r²SCAN run on Ir1 O6 Sr1 Ti1 [P312, #149] finished: average electron effective mass = 7.30 m_e
r²SCAN run on Ag2 In3 Rh1 Y3 [P-62m, #189] finished: interband imaginary permittivity ε″ at 3 eV = 10, interband imaginary permittivity ε″ at 5 eV = 6.3
r2SCAN+U run on Na2 Ni2 O6 Pt1 [C2/m, #12] finished: shortest Ni–O bond length = 1.89 Å, shortest Pt–O bond length = 2.01 Å, shortest Na–O bond length = 2.30 Å
r²SCAN run on Be2 F8 Hg1 K1 [C2/m, #12] finished: shortest Be–F bond length = 1.48 Å, shortest Hg–F bond length = 2.07 Å, shortest K–F bond length = 2.69 Å
r²SCAN run on BaIrO2 [Cmcm] finished: average Bader volume per Ba atom = 24.1 Å³, average Bader volume per Ir atom = 19.2 Å³, average Bader volume per O atom = 12.9 Å³
HSE run on Sr2Au4SnGe3 [P-4m2] finished: calculated Eg = 0.00 eV
r²SCAN run on As2 Pd1 Ti2 [P63/mmc, #194] finished: interband imaginary permittivity ε″ at 0.5 eV = 71, interband imaginary permittivity ε″ at 0.75 eV = 48, interband imaginary permittivity ε″ at 1 eV = 38, interband imaginary permittivity ε″ at 1.25 eV = 28, interband imaginary permittivity ε″ at 1.5 eV = 21, interband imaginary permittivity ε″ at 2 eV = 18
r2SCAN+rVV10 run on Br6 Hg2 Sn1 [P-1, #2] finished: hole DOS mass mdh = 4.2 m_e, effective density of states in the valence band at 300 K = 2.2e+20 cm⁻³, splitting of the top two valence bands = 0.93 eV